Computed values

Q: What does rev-vdW-DF2 give for CoH(PF3)4 adsorbed on Si-terminated CoSi2(111) precovered with 8.1 H per nm² (1.49 nm² cell) (remark: the layer has a lower arrangement that the search missed)?
A: The longest Co–P bond in the adsorbed species is 2.08 angstrom, the longest F–P bond in the adsorbed species is 1.58 angstrom and the intramolecular Co–H bond length of the adsorbed species is 1.51 angstrom.